Computed values

amorphous InGaZnO4 (cooled at 3 K/ps), O atom (neighbours Ga at 1.81 Å (which has 4 O), Zn at 1.88 Å (4 O), In at 2.10 Å (5 O); 3.72 Å from the defect) at an O vacancy holding one H (charge -1; as H on metal; the missing O was bonded to 2 In and 1 Zn; nearest metals Zn at 1.4 Å, Ga at 1.5 Å, In at 2.4 Å, Zn at 2.9 Å and Zn at 3.5 Å) by r²SCAN (remark: such values missed their lab check; a learned potential made the glass; metals trap two of the electrons, and in HSE06 such forms are almost never as stable as charge +1) -> quadrupole coupling C_Q of ¹⁷O 5.51 MHz, field-gradient asymmetry η 0.39